{"compound": "Si(100)-(2×1) with H-Si-Si-H surface dimers", "system": "reaction Si-H* + Hf(NEt2)4 → Si-Hf(NEt2)3* + HNEt2 (ligand exchange on a hydrogen-ended surface), 1.18 nm² cell", "method": "transition-state theory on HSE06-D3(BJ)//r2SCAN+rVV10", "remark": "not checked against measurements; a lower path may exist; crowded by its periodic images", "log10 of the rate coefficient in s⁻¹ for crossing the barrier out of the adsorbed state at 100 °C": 4.4, "log10 of the rate coefficient in s⁻¹ for crossing the barrier out of the adsorbed state at 200 °C": 6.2, "log10 of the rate coefficient in s⁻¹ for crossing the barrier out of the adsorbed state at 300 °C": 7.4, "log10 of the rate coefficient in s⁻¹ for crossing the barrier out of the adsorbed state at 400 °C": 8.2}